Simulation summary

Po3Sc2 (space group #12) was studied in r²SCAN+rVV10, where its calculated band gap with spin-orbit coupling equals 0.00 eV.

Bi3Ga3Zr10 (space group #189) was studied in r2SCAN meta-GGA, where its calculated band gap with spin-orbit coupling equals 0.00 eV.

Within r2SCAN meta-GGA, Pd15Sn4V (space group #123) is found to have a calculated band gap with spin-orbit coupling of 0.00 eV.

Sr3CaPt2 (space group C2/m) was studied in r2SCAN meta-GGA, where its calculated band gap with spin-orbit coupling equals 0.00 eV.

Within r2SCAN meta-GGA, TaW3 (space group Immm) is found to have a calculated band gap with spin-orbit coupling of 0.00 eV.

CsHInTl (space group #44) was studied in r²SCAN+rVV10, where its calculated band gap with spin-orbit coupling equals 0.00 eV.

FrV5Te8 (space group C2/m) was studied in r²SCAN+rVV10, where its calculated band gap with spin-orbit coupling equals 0.00 eV.

ordered Hf0.875Zr0.125O2 (space group #119) was studied in HSE06 hybrid DFT, where its calculated band gap with spin-orbit coupling equals 6.23 eV.

Within HSE06 hybrid DFT, Y6SbAs2P3 (space group C2/m) is found to have a calculated band gap with spin-orbit coupling of 0.00 eV.

IrNi6V (space group #38) was studied in r2SCAN meta-GGA, where its calculated band gap with spin-orbit coupling equals 0.00 eV.

Within r2SCAN meta-GGA, Ca2Pd4Ge3Sb (space group P-4m2) is found to have a calculated band gap with spin-orbit coupling of 0.00 eV.

Within r2SCAN meta-GGA, Ga2NTa3 (space group #213) is found to have a calculated band gap with spin-orbit coupling of 0.00 eV.